DFT results

| Formula | Space group | Case | Theory | Remark | Result |
|---|---|---|---|---|---|
| orthorhombic CuGeO3 | Pmma | Mg substituting for Ge, 1 in 6 | DFT-HSE06 | not the ground state | theoretical gap between filled and empty levels 1.084 eV; net spin moment of the cell 4 μB; largest spin moment on one atom 0.773 μB |
| B20 RuGe | P2_13 | Sn-on-Ge substitution, 25% Sn doping | DFT-r2SCAN | - | theoretical gap between filled and empty levels 0.092 eV |
| AgSrO2 | C2/m | Hg-on-Ag substitution (10-fold site), substitution level 1/6 | DFT-HSE06 | - | theoretical gap between filled and empty levels 0.000 eV |
| HgTi2Cl4 | P-1 | Se-on-Cl substitution (site 2 of 2), substitution level 1/16 | rVV10 | - | theoretical gap between filled and empty levels 0.000 eV |
| Pt2HfS3Se3 | P3m1 | Sb-on-Se substitution (site 2 of 3), substitution level 1/12 | DFT (LDA) | - | theoretical gap between filled and empty levels 0.000 eV |
| Sn3Si5 | P-4m2 | neutral Si vacancy (next to 2 Si and 2 Sn), 32-atom cell | DFT-HSE06 | - | theoretical gap between filled and empty levels 0.000 eV |
| TmAl3B4O12 | R32 | - | DFT-HSE06 | - | theoretical gap between filled and empty levels 4.615 eV; largest spin moment on one atom 1.963 μB |
| Pb4SnS4Se | C2 | Sb substituting for Sn, 1 in 5 | r²SCAN+rVV10 | - | theoretical gap between filled and empty levels 0.000 eV |
| HgAg2SiS2Se2 | C2 | Cl-on-S substitution, substitution level 1/8 | DFT-PBEsol | - | theoretical gap between filled and empty levels 0.000 eV |
| Ga5AlAs3Sb3 | P3m1 | neutral As-on-Ga antisite (site 3 of 5), 48-atom cell | DFT-PBEsol | - | theoretical gap between filled and empty levels 0.000 eV |
| RhNiF6 | R-3 | O-on-F substitution, 4.17% O doping | r²SCAN+rVV10 | - | theoretical gap between filled and empty levels 0.376 eV |
| Ga7P2Sb5 | Cm | - | DFT-HSE06 | - | theoretical gap between filled and empty levels 0.000 eV |
| rhombohedral BFO | - | Li-on-Fe substitution, substitution level 1/8 | DFT (LDA) | doubtful: the moment doesn't fit the electron count, so bands are partly filled on this k-mesh | theoretical gap between filled and empty levels 0.000 eV |
| Nb8AsP7 | P1 | - | rev-vdW-DF2 | - | theoretical gap between filled and empty levels 0.026 eV |
| CuAg3F8 | R-3m | Cd-on-Cu substitution, substitution level 1/4 | DFT-r2SCAN | - | theoretical gap between filled and empty levels 0.000 eV |
| SrGeP2O8 | C2/c | neutral P vacancy, supercell of 48 atoms | DD-PBE0 | - | theoretical gap between filled and empty levels 4.701 eV; net spin moment of the cell 1 μB; largest spin moment on one atom 0.816 μB |
| hexagonal tungsten(VI) oxide | P6_3/mcm | P-on-O substitution (next to 1 W), substitution level 1/18 | DFT-HSE06 | - | theoretical gap between filled and empty levels 0.849 eV; net spin moment of the cell 1 μB; largest spin moment on one atom 0.499 μB |
| NiMgF5 | C2/c | - | DFT-HSE06 | not the ground state | theoretical gap between filled and empty levels 2.634 eV; largest spin moment on one atom 0.895 μB |
| NiRb2S2 | Immm | As-on-S substitution, 25% As doping | DFT-r2SCAN | - | theoretical gap between filled and empty levels 0.307 eV |
| Ti3Al | P63/mmc | Ge substituting for Ti, 1 in 18 | HISS | - | theoretical gap between filled and empty levels 0.166 eV |
| Tl2CaO4 | Cmcm | Ge-on-Tl substitution, substitution level 1/12 | DFT (LDA) | - | theoretical gap between filled and empty levels 0.000 eV |
| LiRaFeF6 | P312 | neutral Ra interstitial, 27-atom cell | AM05+U | - | theoretical gap between filled and empty levels 0.000 eV |
| ordered In0.5Al0.5As0.25Sb0.75 | Pm | neutral antisite As on the Al sublattice (next to 1 As and 3 Sb), supercell of 32 atoms | DFT (LDA) | doubtful: the k-points may have missed a band edge, or a crossing of bands | theoretical gap between filled and empty levels 0.018 eV |
| Al2Ga5As4Sb3 | Cm | - | SCAN+rVV10 | - | theoretical gap between filled and empty levels 0.000 eV |